hybrid DFT (HSE06) gives monoclinic Ga2Cr2SeS5 in Cm (remark: doubtful: it includes the strain energy of another functional's geometry) an E_mix (ref. CrGaSe3 and CrGaS3, both Cmc21) of 4.808 meV atom⁻¹.